crystal, system, theory, remark, "ε(0/-1) − E_VBM, Si [eV]"
Si•(O₂Si) dangling bond near the Si(111)/SiO2 boundary, 1.4 Å from interface 1 on the amorphous SiO2 side, TASK, one site in one model; one charge is only metastable; the same calculation in HSE06 missed its lab check, 1.55